Calculated properties

Within DFT-PBEsol, NaCl-type CdS (+4.5% biaxial strain parallel to (001)) is found to have a lowest optical phonon at the zone centre (negative if imaginary) of -32.74 cm⁻¹.
Within DFT-PBE, pyrite-type PdSb2 is found to have a lowest optical phonon at the zone centre (negative if imaginary) of 58.78 cm⁻¹.
Within DFT-PBE, SnGeSe2 [Cm] is found to have a lowest optical phonon at the zone centre (negative if imaginary) of 63.97 cm⁻¹.
cubic Ir3Al [Pm-3m] was studied in DFT-PBEsol, where its lowest optical phonon at the zone centre (negative if imaginary) equals 100.1 cm⁻¹.
Within DFT-PBEsol, trigonal Al2NP [P3m1] (shear strain of +6.75% between the [0001] and [1-100] directions) is found to have a lowest optical phonon at the zone centre (negative if imaginary) of 145.3 cm⁻¹.
Within DFT-PBEsol, rock-salt TiN [Fm-3m] ([001] axis strained uniaxially by +3%) is found to have a lowest optical phonon at the zone centre (negative if imaginary) of 444.5 cm⁻¹.
monoclinic TiGe2O6 [C2] (constrained to the TiSi2O6 lattice) was studied in DFT-PBEsol, where its lowest optical phonon at the zone centre (negative if imaginary) equals 94.83 cm⁻¹ and its mean electronic relative permittivity equals 3.324.
Within PBE+D3(BJ), rhombohedral Y2Se3 [R-3m] is found to have a lowest optical phonon at the zone centre (negative if imaginary) of 56.31 cm⁻¹.